Simulation summary

With r²SCAN, we obtain for HfMoTa (space group Imma) an average Bader volume of Hf of 15.8 Å³, an average Bader volume of Ta of 19.8 Å³ and an average Bader volume of Mo of 21.0 Å³.
With r2SCAN+rVV10, we obtain for Cl5K2Sb (space group P2_1/c) an average Bader volume of K of 20.8 Å³, an average Bader volume of Sb of 20.7 Å³ and an average Bader volume of Cl of 32.0 Å³.
With r²SCAN, we obtain for CoHfZr (space group Fddd) an average Bader volume of Hf of 18.5 Å³, an average Bader volume of Zr of 16.9 Å³ and an average Bader volume of Co of 19.0 Å³.
Calculations on C28H29ClCuN3O4 (space group P1) with r2SCAN+rVV10 yield an average Bader volume of N of 11.5 Å³, an average Bader volume of H of 6.4 Å³, an average Bader volume of Cu of 12.4 Å³, an average Bader volume of C of 10.1 Å³, an average Bader volume of O of 17.7 Å³ and an average Bader volume of Cl of 5.5 Å³.
Calculations on SnTe2 (space group I-42d) with r2SCAN+rVV10 yield an average Bader volume of Sn of 25.8 Å³ and an average Bader volume of Te of 43.4 Å³.
With r²SCAN, we obtain for Ca2Ru7O18 (space group P-1) an average Bader volume of Ca of 13.3 Å³, an average Bader volume of Ru of 10.2 Å³ and an average Bader volume of O of 11.8 Å³.
With r²SCAN, we obtain for Pd3ZnZr8 (space group P4/mmm) an average Bader volume of Zr of 18.0 Å³, an average Bader volume of Pd of 23.5 Å³ and an average Bader volume of Zn of 21.0 Å³.
With r²SCAN, we obtain for In2Pd2Sn (space group Pmmn) an average Bader volume of Pd of 20.0 Å³, an average Bader volume of In of 20.4 Å³ and an average Bader volume of Sn of 21.0 Å³.
Calculations on CaCu4Ga6 (space group P-6m2) with r²SCAN yield an average Bader volume of Ca of 14.1 Å³, an average Bader volume of Cu of 14.9 Å³ and an average Bader volume of Ga of 16.5 Å³.
With r²SCAN, we obtain for CoIr2La6Pt (space group R3) an average Bader volume of La of 27.9 Å³, an average Bader volume of Co of 26.4 Å³, an average Bader volume of Ir of 34.2 Å³ and an average Bader volume of Pt of 34.0 Å³.
Calculations on AlO4P (space group I-4) with r²SCAN yield an average Bader volume of Al of 3.5 Å³, an average Bader volume of P of 2.7 Å³ and an average Bader volume of O of 19.0 Å³.
Calculations on MgO6RuTa (space group P4_2nm) with r²SCAN yield an average Bader volume of Mg of 4.6 Å³, an average Bader volume of Ru of 9.7 Å³, an average Bader volume of Ta of 9.0 Å³ and an average Bader volume of O of 12.7 Å³.
With r²SCAN, we obtain for AuHfZn (space group P6_3/mmc) an average Bader volume of Hf of 13.6 Å³, an average Bader volume of Au of 24.6 Å³ and an average Bader volume of Zn of 15.5 Å³.
With r2SCAN+rVV10, we obtain for C24H42As2Br2Pd (space group P-1) an average Bader volume of Pd of 21.7 Å³, an average Bader volume of C of 10.8 Å³, an average Bader volume of As of 14.9 Å³, an average Bader volume of H of 6.6 Å³ and an average Bader volume of Br of 38.7 Å³.
Calculations on NiRhVZn (space group P4mm) with r²SCAN yield an average Bader volume of V of 9.6 Å³, an average Bader volume of Ni of 13.2 Å³, an average Bader volume of Rh of 16.8 Å³ and an average Bader volume of Zn of 11.4 Å³.
With r²SCAN, we obtain for BiO7Sr4 (space group P2_1) an average Bader volume of Sr of 17.3 Å³, an average Bader volume of Bi of 12.3 Å³ and an average Bader volume of O of 16.1 Å³.